Calculated properties

r2SCAN on r2SCAN+rVV10 geometries gives a Cl atom (bonded to Cl; accepting an H bond from O) of intact adsorbed Cl2 on ($\bar{1}$11)-oriented monoclinic HfO$_{2}$ after surface hydroxylation (2.3 × 10¹⁴ terminal and 2.3 × 10¹⁴ bridging OH groups/cm²) (θ = 0.76 nm⁻²) (remark: less sure, as electrons probably drifted into a level that the hole pulls down) a QTAIM charge of Cl in the presence of the core hole, including the hole's charge of 0.28 e and an adsorbate Bader electron gain in the core-hole state (overstates charge transfer) of 0.43.
r2SCAN on r2SCAN+rVV10 geometries predicts that a Cl atom (bonded to Hf, and to Ru of the surface; one of 4 alike) of intact adsorbed HfCl4 on bare RuAl(110) surface (θ = 1.00 nm⁻²) (remark: at best metastable, as a reacted form is lower) has an initial-state Bader charge of Cl (no core hole) of -0.61 e, a QTAIM charge of Cl in the presence of the core hole, including the hole's charge of -0.04 e and an adsorbate Bader electron gain in the core-hole state (overstates charge transfer) of 0.71.
r2SCAN on r2SCAN+rVV10 geometries predicts that a Cl atom (bonded to Si, and to Ti of the surface) of intact adsorbed SiMe3Cl on bare TiN(100) (coverage 0.86 per nm²) (remark: at best metastable, as a reacted form is lower; the hole is probably overscreened in this small cell) has a QTAIM charge of Cl in the presence of the core hole, including the hole's charge of -0.15 e and an adsorbate Bader electron gain in the core-hole state (overstates charge transfer) of 0.51.
r2SCAN on r2SCAN+rVV10 geometries predicts that a Cl atom (bonded to Mo, and to Al of the surface) of intact adsorbed MoO2Cl2 on bare AlN(10$\bar{1}$0) surface (θ = 1.08 nm⁻²) (remark: partly dissociated, with a bond stretched by over 18%; at best metastable, as a reacted form is lower) has an initial-state Bader charge of Cl (no core hole) of -0.77 e, a QTAIM charge of Cl in the presence of the core hole, including the hole's charge of -0.02 e and an adsorbate Bader electron gain in the core-hole state (overstates charge transfer) of 0.17.
r2SCAN on r2SCAN+rVV10 geometries predicts that a Cl atom (bonded to 3 Ru of the surface) of the adsorbed product of the step MoO2Cl2 → MoO2Cl* + Cl* on bare Ru(0001) (coverage 0.99 per nm²) (remark: the product may have lower forms) has an initial-state Bader charge of Cl (no core hole) of -0.45 e, a QTAIM charge of Cl in the presence of the core hole, including the hole's charge of -0.01 e and an adsorbate Bader electron gain in the core-hole state (overstates charge transfer) of 0.63.
r2SCAN on r2SCAN+rVV10 geometries predicts that a Cl atom (in Cl3Hf; bonded to Hf; one of 3 alike) of the adsorbed product of the step Si-H* + HfCl4 → Si-HfCl3* + HCl on (2×1)-reconstructed Si$_{0.5}$Ge$_{0.5}$(100) with each dimer atom capped by a single H (θ = 0.82 nm⁻²) (remark: one random arrangement of the alloy; the product may have lower forms) has an initial-state Bader charge of Cl (no core hole) of -0.60 e, a QTAIM charge of Cl in the presence of the core hole, including the hole's charge of 0.09 e, an adsorbate Bader electron gain in the core-hole state (overstates charge transfer) of 0.32 and an initial-state Cl 2p3/2 CLS range over like atoms (max − min) of 0.05 eV.
r2SCAN on r2SCAN+rVV10 geometries gives a Cl atom (bonded to Ti) of intact adsorbed TiCl4 on clean Ir(111) surface (θ = 0.98 nm⁻²) an initial-state Bader charge of Cl (no core hole) of -0.55 e, a QTAIM charge of Cl in the presence of the core hole, including the hole's charge of 0.04 e and an adsorbate Bader electron gain in the core-hole state (overstates charge transfer) of 0.67.
r2SCAN on r2SCAN+rVV10 geometries gives a Cl atom (bonded to Si of the surface) of reacted SOCl2 (split into ClOS (on Si) and Cl (on Si)) on 2×1-reconstructed Si(100) slab with both atoms of every dimer singly H-terminated (θ = 0.85 nm⁻²) (remark: other products may be lower) an initial-state Bader charge of Cl (no core hole) of -0.75 e, a QTAIM charge of Cl in the presence of the core hole, including the hole's charge of -0.02 e and an adsorbate Bader electron gain in the core-hole state (overstates charge transfer) of 0.24.